## ThFe2 (space group Fd-3m), on the lattice of ThOs2
AM05 results
N(E) within ~0.2 eV of EF: 1.245 states/eV per atom
DOS spin polarization near EF: -52.28 %
max. atomic spin moment ms: 2.052 μ_B

## Pt3PdGe4 (space group Pm), +2% uniaxial strain along [010]
RPBE results
N(E) within ~0.2 eV of EF: 0.265 states/eV per atom

## Na₂AgSn (space group P6₃/mmc, #194), uniaxial [0001] strain of +1.5%
PBE results
N(E) within ~0.2 eV of EF: 0.545 states/eV per atom
ΔE vs. the undeformed cell: 0.308 meV per atom
σ_uniaxial (tensile > 0): 0.369 GPa

## AgZn (space group Pm3̄m, #221), same cell size and shape as AgCd
PBEsol results
N(E) within ~0.2 eV of EF: 0.264 states/eV per atom
average vF: 14.59 10⁵ m/s